Computed values

[RPBE] Bi4Sb3Te in Pm, (100) surface: surface energy γ = 0.07 J/m²
[r2SCAN] BaAu₁₁Zn in C2/m, (11-2) facet: surface energy γ = 0.83 J/m²
[vdW-DF-cx] Pt₃S₄ in R-3m, (0001) facet: surface energy γ = 0.30 J/m²
[r2SCAN+rVV10] Cd₄BeTe₅ in I-4, (100) facet: surface energy γ = 0.49 J/m²